Calculated properties

* Bi$_2$GaCa [P4/nmm, tetragonal]: r²SCAN+rVV10 ε$_2$^inter(0.5 eV) 38, ε$_2$^inter(0.75 eV) 24, ε$_2$^inter(1 eV) 17, ε$_2$^inter(1.25 eV) 15, ε$_2$^inter(1.5 eV) 20, ε$_2$^inter(2 eV) 35
* Tl$_2$Cs$_3$Br$_7$ [I4/mmm, tetragonal]: r²SCAN+rVV10 ε$_2$^inter(3 eV) 1.2, ε$_2$^inter(5 eV) 0.82